DFT results

Formula & System & Theory & Remark & Result \\
\hline
aqueous equilibrium [Ce(H2O)9]⁴⁺ + NH3 ⇌ [Ce(NH3)(H2O)8]⁴⁺ + H2O & - & PBE0-D3(BJ)/SMD//B3LYP-D4 with 12 explicit outer waters & the same calculation in ωB97M-V/SMD missed its lab check; the method's mean absolute error on like measurements is 2.2 log units & log K for binding at 25 °C 1.5 \\
2L-ZrSe2 (antiparallel, AbC AcB → AbC BaC sliding) & P = 4 GPa along the layer normal, ABC notation starting at the bottom, uppercase for anion sites & DFT (LDA) & not checked against measurements & shear domain wall energy γDW from the Frenkel-Kontorova model 1.013 eV/nm; tensile domain wall energy (Frenkel-Kontorova model) 1.594 eV/nm; tensile domain wall thickness in the FK model 4.19 nm \\